{"compound": "tetragonal Al1 Cu2 In1 Pt2 Ti2", "space_group": "P-4m2, #115", "method": "DFT-r2SCAN", "volume [Å³/atom]": 15.1}